{"formula": "amorphous Hf2Si2O5N2", "case": "reaction Si-N + H2 → Si-H + H-N of one molecule with one Si-N bond, at one 1.69 Å bond picked as typical, with the attacked Si bonded to 2 O and 2 N, and the leaving N to 3 Si at angles of 120° and 151° to the bond, in the product", "xc": "r2SCAN+rVV10", "remark": "a learned potential made the glass; other bonds change too; the attacked bond doesn't fully break", "distance between the attacked Si and the leaving N [angstrom]": 1.83, "interatomic distance from the attacked Si center to the attacking H of the reacting molecule [angstrom]": 1.47, "distance of the transferred hydrogen from the incoming molecule's attacking hydrogen [angstrom]": 2.41, "N···H distance (leaving atom to transferred atom) [angstrom]": 1.03}
{"formula": "amorphous SiBCN with 8% H (modelled as Si28B24N54C8H10)", "case": "reaction Si-N + HBr → Si-Br + H-N of one molecule with one Si-N bond, at one 1.77 Å bond picked for a low transition state and for a low product, with the attacked Si bonded to 3 N and 1 C, and the leaving N to 1 H, 1 B and 1 Si at angles of 108° and 146° to the bond, in the product", "xc": "r2SCAN+rVV10", "remark": "the glass is a bond-switching model; other bonds change too; the molecule splits at another bond first", "distance between the attacked Si and the leaving N [angstrom]": 3.15, "Si–Br_mol distance at the attacked Si [angstrom]": 2.28, "d(Br_molecule–H_transferred) [angstrom]": 2.50, "N···H distance (leaving atom to transferred atom) [angstrom]": 1.02}
{"formula": "hydrogenated amorphous silicon carbonitride (SiCN:H) with 21% H (modelled as Si46N32C26H28)", "case": "reaction Si-N + H2 → Si-H + H-N of one molecule with one Si-N bond, at one 1.79 Å bond picked as typical, with the attacked Si bonded to 4 N, and the leaving N to 3 Si at angles of 115° and 124° to the bond, with the molecule beside it, before it reacts", "xc": "r2SCAN+rVV10", "remark": "the glass is a bond-switching model", "distance between the attacked Si and the leaving N [angstrom]": 1.80, "interatomic distance from the attacked Si center to the attacking H of the reacting molecule [angstrom]": 3.23, "distance of the transferred hydrogen from the incoming molecule's attacking hydrogen [angstrom]": 0.74, "N···H distance (leaving atom to transferred atom) [angstrom]": 2.29}